Simulation summary

triclinic PdSe5SF2 [No. 1] by GW (G₀W₀@r2SCAN) → calculated smallest direct gap 2.075 eV
monoclinic CuIr2 [No. 10] by EV93 → calculated bandgap energy 0.0 eV